First-principles data

[r2SCAN meta-GGA] Zr2Pt2Zn3 [C2/m] (remark: metallic, and in good metals electrons carry most of the heat): Pugh's ductility index (B/G) = 2.42, speed of sound (longitudinal) = 4.61 km/s, sound velocity vT (shear mode) = 2.38 km/s, average sound velocity = 2.66 km/s, characteristic Debye temperature Θ = 309 K, minimal lattice thermal conductivity (k_min) = 0.79 W m⁻¹ K⁻¹
[r²SCAN+rVV10] YPuBr6 [C2]: mean net atomic charge of Y from Bader analysis = 2.08 e, mean net atomic charge of Pu from Bader analysis = 1.92 e, mean net atomic charge of Br from Bader analysis = -0.67 e
[r2SCAN meta-GGA] Gd3MgAlS7 [P63]: total magnetic moment per atom = 0.00 Bohr magnetons per atom
[r²SCAN+rVV10] C6H12ClNO2 [P21]: mean net atomic charge of C from Bader analysis = 0.38 e, mean net atomic charge of H from Bader analysis = 0.17 e, mean net atomic charge of O from Bader analysis = -1.24 e, mean net atomic charge of N from Bader analysis = -1.10 e, mean net atomic charge of Cl from Bader analysis = -0.75 e
[r²SCAN+rVV10] PbSn2As2 [R-3m]: mean net atomic charge of Pb from Bader analysis = 0.68 e, mean net atomic charge of Sn from Bader analysis = 0.49 e, mean net atomic charge of As from Bader analysis = -0.83 e
[r2SCAN meta-GGA] Eu6TeO12 [R-3]: europium 5d occupation number per atom = 1.1, occupied Eu 5d band centre relative to the VBM = -3.09 eV, europium 4f occupation number per atom = 6.2, occupied Eu 4f band centre relative to the VBM = -0.98 eV, tellurium 5s occupation number per atom = 0.7, occupied Te 5s band centre relative to the VBM = -9.88 eV
[r2SCAN meta-GGA] La5IrSn2 [Pbam]: average interband contribution to Im(ε) in the 800–2500 nm range = 28
[r2SCAN meta-GGA] Heusler Ni2MnGe [Fm-3m] (remark: metallic, and in good metals electrons carry most of the heat): Pugh's ductility index (B/G) = 4.94, speed of sound (longitudinal) = 5.10 km/s, sound velocity vT (shear mode) = 2.04 km/s, average sound velocity = 2.31 km/s, characteristic Debye temperature Θ = 300 K, minimal lattice thermal conductivity (k_min) = 0.97 W m⁻¹ K⁻¹